- B2Zr (No. 191), vacancy-mediated Ag diffusion, on Zr's site, paired with a vacancy of Zr, rich limits set by the pure elements or spontaneous vacancies, ignoring other compounds: optB86b-vdW on r2SCAN geometries (remark: the same calculation in r2SCAN missed its lab check; may not be converged with the cell's size; diffusion in real samples may be far faster) activation energy of diffusion with equilibrium vacancies, Zr-rich 10.01 eV, activation energy of diffusion with equilibrium vacancies, B-rich 6.86 eV
- Re (No. 194), vacancy-mediated Sn diffusion, on Re's site, paired with a vacancy of Re: PBEsol on r2SCAN geometries (remark: the same calculation in r2SCAN missed its lab check on differences between solutes) intrinsic diffusion activation energy (equilibrium vacancies) 4.95 eV, Q at fixed vacancy concentration 1.46 eV